[DFT-r2SCAN] monoclinic CuNpO4 (space group P21/c): energy above hull = 0.0 meV/atom, cohesive energy = 5.51 eV/atom, density = 7.85 g/cm³, formation energy with spin-orbit coupling = -2.283 eV/atom
[r2SCAN+U+rVV10] NiClF3 (space group P1): largest spin moment within a sphere = 1.61 μB
[r2SCAN+U+rVV10] rhombohedral NiS2O6 (space group R3): formation energy = -1.25 eV/atom
[DFT-r2SCAN] monoclinic lanthanum pentaphosphide (space group P21/m): shear modulus = 27.2 GPa, Young's modulus = 68.9 GPa, Poisson ratio = 0.26, density = 3.67 g/cm³, hydrostatic bulk modulus = 33.4 GPa, universal anisotropy index = 3.9
[r2SCAN+rVV10] triclinic C13H11NO3S (space group P-1): volume = 9.8 Å³/atom
[DFT-r2SCAN] Eu3Cu2Zn2P4 (space group P-3m1): unscreened plasma energy of free electrons = 1.36 eV, least unscreened plasma energy over polarisations = 0.66 eV, lowest plasmon = 14.89 eV, sunlight absorbed by an opaque piece = 66 %, daylight through a 10 nm film = 36 %, width of hyperbolic range = 0.00 eV
[r2SCAN+rVV10] RbNaBr2 (space group R-3m): electron effective mass = 0.36 m_e
[r2SCAN+U+rVV10] tetragonal manganese molybdate (space group I-4): formation energy = -1.90 eV/atom [measured: MnMoO4 (C2/m): formation enthalpy = -290.7 kcal/mol, or -2.101 eV/atom (298 K)]
[r2SCAN+U] monoclinic NaMgMnCl6 (space group C2/c): nearest neighbours (Mn–Cl) = 2.33 Å, nearest neighbours (Mg–Cl) = 2.41 Å, nearest neighbours (Na–Cl) = 2.72 Å
[DFT-r2SCAN] orthorhombic MgCrB4 (space group Immm): formation energy = -0.26 eV/atom
[DFT-r2SCAN] monoclinic Mg3Pd7As4 (space group C2/m): mean Bader basin volume (Mg) = 6.0 Å³, mean Bader basin volume (Pd) = 19.7 Å³, mean Bader basin volume (As) = 19.2 Å³
[DFT-r2SCAN] monoclinic Ca3(SeO4)(TeO3)2 (space group P21): shear modulus = 18.4 GPa, Young's modulus = 48.7 GPa, Poisson ratio = 0.33, density = 4.08 g/cm³, hydrostatic bulk modulus = 42.6 GPa, universal anisotropy index = 4.0
[DFT-HSE06] rhombohedral Hg2SnBr2 (space group R-3m): computed least direct gap = 1.36 eV, computed band gap with spin-orbit coupling = 1.30 eV, computed least direct gap with spin-orbit coupling = 1.30 eV
[DFT-r2SCAN] cubic Mo3Fe3C (space group Fd-3m): electrons per atom (filled shells, Mo 4d) = 5.2, band centre from the Fermi level (filled shells, Mo 4d) = -2.93 eV, electrons per atom (filled shells, Fe 3d) = 6.7, band centre from the Fermi level (filled shells, Fe 3d) = -2.79 eV, electrons per atom (filled shells, C 2p) = 3.2, band centre from the Fermi level (filled shells, C 2p) = -5.06 eV
[DFT-HSE06] tetragonal tristrontium silicate (space group P4/ncc): computed band gap = 5.56 eV
[DFT-r2SCAN] Ca5Ge2P6 (space group Pbam): volume = 22.4 Å³/atom
[r2SCAN+rVV10] orthorhombic Sr3In2As4 (space group Pnnm): electrons per atom (filled shells, In 5s) = 1.1, band centre from the valence band top (filled shells, In 5s) = -5.97 eV, electrons per atom (filled shells, In 5p) = 1.8, electrons per atom (filled shells, As 4s) = 1.7, band centre from the valence band top (filled shells, As 4s) = -10.11 eV, electrons per atom (filled shells, As 4p) = 4.3
[r2SCAN+U] Bi2NiGaO6 (space group R3): electrons per atom (filled shells, Bi 6s) = 1.7, band centre from the valence band top (filled shells, Bi 6s) = -8.48 eV, electrons per atom (filled shells, Bi 6p) = 1.3, band centre from the valence band top (filled shells, Bi 6p) = -3.97 eV, electrons per atom (filled shells, Ni 3d) = 8.2, band centre from the valence band top (filled shells, Ni 3d) = -2.96 eV
[r2SCAN+U shifted to the HSE06 gap] CsMnP4O12 (space group P21): refractive index at 589 nm (along b) = 1.60, refractive index at 589 nm (at 37° from a) = 1.63, refractive index at 589 nm (at 49° from c) = 1.67
[DFT-r2SCAN] triclinic Ba6Cu11F34 (space group P-1): gap slope with pressure = -43.0 meV/GPa, computed gap slope with log volume = 2.47 eV, computed least direct gap slope with log volume = 2.47 eV, log moment slope with log volume = 0.07, hydrostatic bulk modulus = 57.4 GPa
[DFT-r2SCAN] tetragonal RhPd4Zn5 (space group P4/mmm): volume = 13.8 Å³/atom
[DFT-r2SCAN] monoclinic PbCr3S5 (space group C2/m): net spin moment (with spin-orbit coupling) = 0.11 μB per formula unit
[r2SCAN shifted to the HSE06 gap] trigonal CsLaMo2O8 (space group P-3m1): refractive index at long wavelengths = 1.75, electronic permittivity = 3.07, refractive index at 589 nm = 1.79, birefringence at long wavelengths = 0.038, birefringence at 589 nm = 0.039, Abbe number = 31
[DFT-r2SCAN] orthorhombic Sr2RhPdSn4 (space group Amm2): states at the Fermi level per eV per atom of its element (Sr 4d) = 0.30, states at the Fermi level per eV per atom of its element (Rh 4d) = 0.47, states at the Fermi level per eV per atom of its element (Pd 4d) = 0.18, states at the Fermi level per eV per atom of its element (Sn 5s) = 0.060, states at the Fermi level per eV per atom of its element (Sn 5p) = 0.35